DFT results

monoclinic Ge1 Ni2 Ru2 Si2 Sn1 (No. 6) by DFT-r2SCAN (remark: doubtful: the cell and its end members may not have kept one structure) => alloy formation enthalpy from the Pm parent compounds RuNiGeSi and RuNiSnSi 50.32 meV per atom